Compound & Symmetry & Case & Method & Remark & Computed VBM–CBM gap [eV] \\
\hline
MgNa2SnSe4 & I-4 & on the lattice of MgAg2SnSe4 & TASK & - & 3.43 \\
Pb4CdS2Te3 & Cm & at 4 GPa & HSE06 & - & 0.75 \\
BiCs2I6In & R3 & +2.25% [1-100]/[0001] shear strain & r2SCAN & doubtful: the cells may differ in a second way, such as a distortion that only some of them made, so their differences needn't come from the stated change & 0.54 \\
Ge$_3$Si$_3$C$_4$ & Imm2 & +0.75% shear strain between [010] and [100] & PBEsol & - & 0.00 \\